Within DFT-r2SCAN, an O atom (bonded to 1 In, 1 Ga and 1 Zn; 3.90 Å from the defect) at interstitial H (charge -1; as H on metal; nearest metals In at 1.8 Å, Zn at 1.9 Å, Zn at 2.1 Å, Zn at 2.3 Å and In at 3.2 Å) in amorphous InGaZnO4 (cooled at 3 K/ps) (remark: such values missed their lab check; a learned potential made the glass; usually not the lowest form at this charge; includes a lasting rearrangement of the glass) is found to have a C_Q (e²qQ/h) of ¹⁷O of 5.07 MHz and an EFG asymmetry parameter η of 0.52.